Co-Pd compound CoPd (P3m1), -0.75% strain applied along the [1-100] axis | EAM (force field) | strain energy per atom: 0.393 meV per atom | longitudinal stress in uniaxial tension (+) or compression (−): -1.267 GPa
Pb2SSe (R-3m), -1.5% strain along the [1-100] axis, no transverse cell relaxation | DFT-PBE | strain energy per atom: 1.818 meV per atom | longitudinal stress in uniaxial tension (+) or compression (−): -1.344 GPa
lead hafnium tin oxide Pb2HfSnO6 (I4/m), biaxially strained by +1.6% in the (100) plane | DFT-PBEsol | strain energy per atom: 6.038 meV per atom | mean biaxial stress (tension positive): 4.546 GPa
19H-SiC (P3m1), +1.5% biaxial strain in the (11-20) plane | Tersoff (force field) | strain energy per atom: 7.600 meV per atom | mean biaxial stress (tension positive): 8.099 GPa